Computed values

Task: estimate the DFT (PBEsol) result for Fe3Ni [P4/mmm].
Answer: a-axis lattice constant 3.904 Å, unit cell dimension c 2.904 Å, mass density 8.491 g/cm³, mean nearest-neighbour distance 2.432 Å and average distance from Ni to its 8 nearest neighbors 2.432 Å

Q: What does DFT (PBE) give for Al1 Cd1 Ga1 S4 [No. 82] (1/1 superlattice)?
A: The V/N is 23.4 Å^3/atom.